Simulation summary

| crystal | symmetry | case | method | remark | result |
|---|---|---|---|---|---|
| Pb2ZrTiO6 | Pmm2 | +1% biaxial strain in the (010) plane | DFT-r2SCAN | doubtful: it includes the strain energy of another functional's geometry | strain-induced change in total energy 4.724 meV per atom |
| CaSO4 | F-43m | +1% uniaxial strain along [001], other dimensions held | DFT-PBEsol | - | strain-induced change in total energy 0.172 meV per atom; uniaxial stress (+ tensile, − compressive) 0.512 GPa |
| A-type Pr2O3 | P-3m1 | -2% biaxial strain in the (10-10) plane | MACE-MPA-0 (machine-learned potential) | - | strain-induced change in total energy 4.986 meV per atom; average in-plane normal stress (+ tensile, − compressive) -2.514 GPa |
| Bi2AgS3Br | P21/m | +2.4% uniaxial strain along [100] | SevenNet-0 (machine-learned potential) | - | strain-induced change in total energy 0.446 meV per atom; uniaxial stress (+ tensile, − compressive) 0.234 GPa |